Calculated properties

optB88-vdW//rev-vdW-DF2 run on PtSi(011) (Si termination, axes b < a < c) with a CH3O adlayer, 1.58 nm² cell (remark: not checked against measurements; the surface itself rearranges; may be far too high, as forms that rebuild the surface were set aside) finished: coverage-dependent average formation energy per adsorbate, θ = 7.6 nm⁻², relative to CH4, H2O and H2 in the gas phase = -0.18 eV, coverage-dependent average formation energy per adsorbate, θ = 10.1 nm⁻², relative to CH4, H2O and H2 in the gas phase = 0.19 eV, coverage-dependent average formation energy per adsorbate, θ = 10.8 nm⁻², relative to CH4, H2O and H2 in the gas phase = 0.32 eV
HSE06-D3(BJ)//r²SCAN+rVV10 run on β-Si3N4(0001) bearing 6.0 NH2 groups and 6.0 NH groups per nm², reaction N-SiH2I* + NH3 → N-SiH2(NH2)* + HI (co-reactant's ligand exchange; following N-H* + SiH2I2 → N-SiH2I* + HI; the grafted Si is bonded to one NH of the surface), 1.50 nm² cell (remark: r2SCAN+rVV10 missed its lab check on barriers) finished: ΔE‡ (from the adsorbed state) = 0.41 eV, apparent barrier referenced to separated reactants = 0.07 eV, reverse reaction barrier relative to the adsorbed product state = 0.67 eV, overall kinetic barrier for reaction and desorption (largest cumulative climb between any state and a later one) = 1.21 eV
RPBE run on Al solute at a Σ27 [1-10](115) symmetric tilt GB in FCC Cu, one solute atom per 1.00 nm² (remark: only its sign in r2SCAN was checked against measurements) finished: Rice-Wang change in cleavage work per impurity atom (negative when embrittling), impurity at its minimum-energy site on either cleaved surface = -0.02 eV
r2SCAN run on amorphous-phase Ga2O3, Ga atom (bonded to 5 O; 2.65 Å from the defect) at an O vacancy holding one H (charge -1; as H on metal; the missing O was bonded to 4 Ga; nearest metals Ga at 1.2 Å, Ga at 1.5 Å, Ga at 3.2 Å, Ga at 3.4 Å and Ga at 3.4 Å) (remark: such values missed their lab check; a learned potential made the glass; metals trap two of the electrons, and in HSE06 such forms are almost never as stable as charge +1) finished: ⁷¹Ga quadrupole coupling constant (C_Q) = 22.9 MHz, electric field gradient asymmetry parameter = 0.28